Within GW (G0W0@PBE), LaYAl2O6 [Imm2, No. 44] (pressure: 12 GPa) is found to have a calculated band gap Eg of 5.93 eV.
Within HSE06, Ca2LuPd7P3 [I-4m2, No. 119] is found to have a calculated band gap Eg of 0.00 eV.